* Zr on S's site in free-standing monolayer 1T-ZrS2: r2SCAN+rVV10 (remark: depends on the cell's size; a carrier spreads over the cell; the same atoms are lower as another defect; not checked against measurements) formation energy when neutral (from hcp Zr and α-S) 4.26 eV, neutral-state formation energy at the Zr-rich chemical potential limit 1.66 eV, neutral-state formation energy at the S-rich chemical potential limit 9.45 eV